| Formula | Case | Method | Remark | ¹⁷O NMR quadrupolar coupling parameter C_Q [MHz] |
|---|---|---|---|---|
| In2O3 in the amorphous phase | O atom (bonded to 4 In at 2.12 to 2.42 Å), undefected host, quenched structure no. 6 | HSE06 on r2SCAN geometries | such values missed their lab check; a learned potential made the glass | 1.74 |